crystal  space group  case  theory  remark  result
Si2N2O  Cmc21  interstitial H, in the lowest form on its migration path  GGA-PBEsol  a rival form or path lies close; not checked against measurements  lowest principal value of the elastic dipole (positive if it expands the crystal) (charge +1, Fermi level at the valence band top) -5.3 eV; middle principal value of the elastic dipole (positive if it expands the crystal) (charge +1, Fermi level at the valence band top) -3.6 eV; highest principal value of the elastic dipole (positive if it expands the crystal) (charge +1, Fermi level at the valence band top) -2.5 eV
a free-standing (-111) film of 5 cation layers cut from monoclinic (P21/c) ZrO2  -  with 1 × (O replaced by 2 F) on each face per 44 Å² cell  one-shot HSE06 on r2SCAN+rVV10 orbitals and geometries  not checked against measurements; the k-mesh can miss a band edge  ionisation energy (mean of both faces) 8.14 eV; electron affinity (mean of both faces) 2.69 eV; theoretical band gap (counting any surface states) 5.45 eV
a-SiO2 (4.1 OH/nm²)  -  C atom (in a molecule with no bond to the surface; bonded to O and Ru; one of 2 alike) of intact adsorbed RuCpEt(CO)2, coverage = 0.69/nm2  r2SCAN ΔSCF on r2SCAN+rVV10 geometries  its lab check passed, but had no case like this; one small patch, and a learned potential made the glass; the surface is metastable, as it has a lower form  core-level C 1s binding energy (from the vacuum level of the adsorbate-free surface, calibrated to one measured line) 292.21 eV
amorphous form of InGaZnO4  -  Zn atom (bonded to 5 O; 3.81 Å from the defect) at an O vacancy (charge +2; the missing O was bonded to 1 Ga and 2 Zn; nearest metals Zn at 2.0 Å, Zn at 2.0 Å, Ga at 2.6 Å, Ga at 2.9 Å and In at 3.7 Å)  r²SCAN  not checked against measurements; a learned potential made the glass; includes a lasting rearrangement of the glass; without the cell's charged background, about 0.2 eV higher per unit of positive charge; with the core hole its sign may differ  initial-state Zn 1s binding-energy shift (relative to its element's mean in the defect-free film) 0.01 eV; initial-state Zn 1s binding-energy shift (relative to the same atom without the defect) 0.03 eV
zinc-blende GaP  F-43m  N on P's site, charge 0, Td symmetry, atom: the defect's N, with 4 Ga as neighbours  r²SCAN  -  on-site force constant (stiffest axis, with all other atoms held) 11.1 eV/Å²; on-site force constant (middle axis, with all other atoms held) 11.1 eV/Å²; on-site force constant (softest axis, with all other atoms held) 11.0 eV/Å²
TaB2  P6/mmm  interstitial H (H_{i}) diffusion, at the highest-energy saddle point for 3D diffusion, H coordinated by 2 B  r²SCAN  the real crystal is probably full of vacancies, unlike this ideal one  vibrational energy ħω of H in the fixed host (lower of two modes across the path) 191 meV; vibrational energy ħω of H in the fixed host (higher of two modes across the path) 232 meV
bare, unpassivated (100) TiN  -  C atom (bonded to 3 H and C; one of 3 alike) of intact adsorbed NEt3, coverage = 0.86/nm2  r2SCAN+rVV10  -  shortest bond length C-H 1.09 Å; longest bond length C-H 1.10 Å; bond length C-C 1.52 Å; height above the adsorbate-free surface's top heavy atom 2.8 Å
wurtzite ZnO  P63mc  N on O's site, charge 0, spin 1/2, about Cs symmetry, nucleus: O with 4 Zn at 1.98 to 1.99 Å, 3.14 Å from the atom with the most spin  HSE  its structure isn't quite that of the measured centre  principal ¹⁷O hyperfine value (smallest in size) -4.08 MHz; principal ¹⁷O hyperfine value (middle in size) -4.13 MHz; principal ¹⁷O hyperfine value (largest in size) -28.3 MHz; core-polarization part of the isotropic ¹⁷O hyperfine coupling 6.88 MHz
the reaction CCHC(C)O* → CCHCC* + O* on Ru(10-11)  -  -  optB88-vdW//rev-vdW-DF2  the same calculation in rev-vdW-DF2 missed its lab check  activation barrier from the adsorbed reactant 1.17 eV
gaseous YCl2(OiPr)  -  name: dichloro(isopropoxo)yttrium  ωB97M-V without VV10//ωB97X-D3(BJ)  -  dipole moment 3.43 D
cyclic fragment cyclo[C(CH2CH3)(SiCl2)CHCHCHCH] on Ni-terminated δ-Ni2Si(100), indexed with b < a < c  -  -  rev-vdW-DF2  this method missed its lab check  formation energy (against CH4(g), SiH4(g), HCl(g) and H2(g)) 2.60 eV
Nb solute at the Σ11 (332)/[1-10] symmetrical tilt grain boundary of bcc Mo  -  1 solute atom per 0.93 nm²  r²SCAN  only its sign was checked against measurements  Rice-Wang change in the work of separation per solute atom (negative if embrittling) (solute left where the cleavage finds it) 0.14 eV; change in the work of separation per area (solute left where the cleavage finds it) 0.02 J/m²
Ga2O3  C2/m  isostructural with β-Ga2O3, a > c > b, 104° between a and c, [101] tensile strain under uniaxial stress conditions  r²SCAN  -  transverse strain (perpendicular to the load and to [010], at 1% tensile strain) -0.4 %; transverse strain (perpendicular to the load and to [010], at 2.5% tensile strain) -1.0 %; transverse strain (perpendicular to the load and to [010], at 5% tensile strain) -2.0 %; transverse strain (perpendicular to the load and to [010], at 7.5% tensile strain) -2.8 %; transverse strain (perpendicular to the load and to [010], at 8.8% tensile strain) -3.1 %; transverse strain (perpendicular to the load and to [010], at 10% tensile strain) -3.4 %
rutile TiO2 with 1 Ti replaced by Sn in a supercell of 8 formula units  -  (101) film commensurately strained to RuO2, P-1 symmetry, axes in the ideal rutile setting, single-domain response at constant strain and 0 K  r2SCAN+rVV10 with PBEsol's Born charges and ε∞  this method missed its lab check; a very soft mode makes the permittivity uncertain normal to the film; functionals disagree on whether it's polar; for one orientation of the dopants; undoped rutile TiO2 comes out much too soft  mean static permittivity 416; static permittivity normal to the film 550; static permittivity along a 640; static permittivity along b 363; static permittivity along c 245
Si  -  pair made of B at a substitutional site and N at a substitutional site (B_{Si}–N_{Si}), charge -1, spin 1/2, about C3v symmetry, nucleus: Si with 4 Si at 2.36 Å, 5.59 Å from the atom with the most spin, mean of 3 alike  r2SCAN on HSE06 geometries  sensitive to the k-mesh; the isotropic part lacks core polarization  isotropic ²⁹Si hyperfine coupling a -27.3 MHz; axial ²⁹Si hyperfine coupling b (A∥ = a + 2b) -1.46 MHz
rhombohedral LaAlO3  -  Ge-on-Al substitution (Ge_{Al}), global-minimum configuration found for each charge state  HSE  rough, as the host's stress is far from linear; not checked against measurements  lowest principal value of the elastic dipole (positive if it expands the crystal) (charge +1, Fermi level at the valence band top) 1.8 eV; middle principal value of the elastic dipole (positive if it expands the crystal) (charge +1, Fermi level at the valence band top) 2.1 eV; highest principal value of the elastic dipole (positive if it expands the crystal) (charge +1, Fermi level at the valence band top) 2.1 eV
Pd_5 adsorbed on pristine β-Mo2N(001)  -  adsorption only, no surface reaction  GGA-PBEsol  the same calculation in r2SCAN+rVV10 missed its lab check  energy of the heaped or upright form less the flat-lying form 2.00 eV
clean Si-terminated Ge(001)-(2×1)  -  reaction PH3(g) → PH2* + H* (dissociative adsorption) at the two atoms of one dimer (bare Si and bare Si), in-plane supercell area 2.56 nm²  r2SCAN+rVV10  -  P-Si distance at the transition state (a bond that the reaction forms) 2.28 Å; H-Si distance at the transition state (a bond that the reaction forms) 2.05 Å; P-H distance at the transition state (a bond that the reaction breaks) 1.57 Å; lower bound on the transition state's imaginary frequency 888 cm-1
Mo at the Σ11 (113)[1-10] symmetric tilt grain boundary in fcc Cu  -  taking the place of copper atoms, 1.18 solute atoms per square nanometre  r2SCAN + Landauer transport  this method missed its lab check on pure metals' clean boundaries; what a magnetic solute adds depends strongly on the functional; the functionals differ on the solute's moment; may not be converged  specific resistance added to the clean boundary's 0.316 fΩ m²; specific resistance 0.381 fΩ m²; mean electron reflection probability 30.2 %; Landauer conductance per area 0.7924 ×10¹⁵ S/m²
W(110) with 3.5 F per nm² on its terrace  -  etch step *WO + *F → WOF(g) (the W is an adatom, and takes F from the terrace), 1.13 nm² cell  transition-state theory on RPBE//r2SCAN+rVV10  not checked against measurements; a higher saddle may lie on the way; the products lie above the transition state; the saddle may be that of another motion  log10 of the rate constant of crossing the barrier in s⁻¹ (25 °C) 8.4; log10 of the rate constant of crossing the barrier in s⁻¹ (250 °C) 10.3; log10 of the rate constant of crossing the barrier in s⁻¹ (600 °C) 11.3
otherwise hydrogen-terminated 4H-SiC(000-1) surface with steps one bilayer high  -  reaction SiHCl(g) → SiHCl* (addition to dangling bonds; one Si atom bonds to the bare site) at a bare Si atom at a step's edge, H adsorbed on a neighbouring Si atom, 2.62 nm² slab cell  RPBE//r2SCAN+rVV10  not checked against measurements  reaction energy (from the separated reactants to the product) -1.55 eV
gaseous CHCl3  -  name: trichloromethane  ωB97M-V//ωB97X-D3(BJ)  -  Cl 3p share of the orbital emptied by vertical ionization 100 %; root-mean-square radius of the orbital emptied by vertical ionization 2.0 Å
EtSH adsorbed on β-Si3N4(0001) with 6.0 F and 6.0 NH per nm²  -  coverage 0.67 per nm², intact  r2SCAN+rVV10  -  shortest hydrogen bond (N-H···S, from the surface's H to the acceptor) 2.66 Å
gas-phase reaction Cu(acac)(thf) → Cu(acac) + THF  -  acac: acetylacetonato, thf: tetrahydrofuran  PBE0-D3(BJ)  this method missed its lab check  bond dissociation enthalpy at 298 K 79.3 kJ/mol; reaction entropy at 298 K and 1 bar 153 J/(mol K)
the aqueous conversion of [ReO3Cl(H2O)2] (distorted octahedral, singlet) to [ReO3Cl] (tetrahedral, singlet)  -  balanced by liquid water  LC-ωPBE-D3(BJ)/SMD//B3LYP-D4 with no outer waters  not checked against measurements  standard Gibbs energy change at 25 °C -3.4 kJ/mol
β-ZrF4 (-111) facet  -  reaction Zr* + 4 F* + 4 SiCl4(g) → Zr vacancy + ZrCl4(g) + 4 SiFCl3(g) at a top Zr atom (originally bonded to 6 F), 1.80 nm² slab cell  rev-vdW-DF2//r2SCAN+rVV10  r2SCAN+rVV10 missed its lab check on which materials etch  overall reaction energy per atom removed 0.99 eV
dissociation of GaH2I⁻ into GaHI and H⁻ in the gas phase  -  -  ωB97M-V//ωB97X-D3(BJ)  not checked against measurements  dissociation energy at 0 K 3.42 eV
perovskite SrTiO3 with 1 Ga for Ti and 1 Ta for Ti in 8 formula units  -  lowest arrangement found, stress-free, space group R3, pseudocubic axes a ≤ b ≤ c  PBEsol on r2SCAN+rVV10 geometries  this method missed its lab check  optical permittivity along a 5.79; optical permittivity along b 5.79; optical permittivity along c 5.79
surface-hydroxylated m-HfO2(-111) (2.3 OH_t and 2.3 OH_br per nm²)  -  surface O atom (bonded to 3 Hf, and to Hf of the adsorbate; 1.1 Å below the adsorbate-free surface's top heavy atom) beside intact adsorbed HfCl4, coverage = 0.76/nm2  r2SCAN ΔSCF on r2SCAN+rVV10 geometries  its lab check passed, but had no case like this; partly dissociated, with a bond stretched by over 18%; at best metastable, as a reacted form is lower; a bond of the surface opens  core-level O 1s binding energy (from the vacuum level of the adsorbate-free surface, calibrated to one measured line) 535.25 eV; core-level O 1s binding-energy shift (relative to the substrate's own line) 0.04 eV; initial-state part of the O 1s shift (relative to the substrate's own line) 0.09 eV; final-state (screening) part of the O 1s shift (relative to the substrate's own line) -0.05 eV
perovskite CaTiO3 with 1 Hf for Ti in 8 formula units  -  stress-free, space group P1  r2SCAN+rVV10  not checked against measurements  theoretical band gap 2.93 eV
loss of SH from gas-phase In(SH)2⁺ to form In(SH)⁺  -  -  ωB97M-V//ωB97X-D3(BJ)  not checked against measurements  dissociation energy at 0 K 2.79 eV
gaseous Ti(MeCp)I3  -  name: triiodo(methylcyclopentadienyl)titanium  ωB97M-V//ωB97X-D3(BJ)  -  Ti 3d share of the extra electron's orbital in the relaxed anion 74 %; I 5p share of the extra electron's orbital in the relaxed anion 18 %; share of the extra electron's orbital in the relaxed anion that lies outside the free atoms' occupied shells 5 %; root-mean-square radius of the extra electron's orbital in the relaxed anion 1.6 Å